DFT results

With DFT-PBEsol, we obtain for BaCaMg4As4 (P2/m) (under biaxial strain of -0.8% in the (001) plane) (remark: without LO-TO splitting) a highest optical phonon frequency at Γ of 307 cm⁻¹.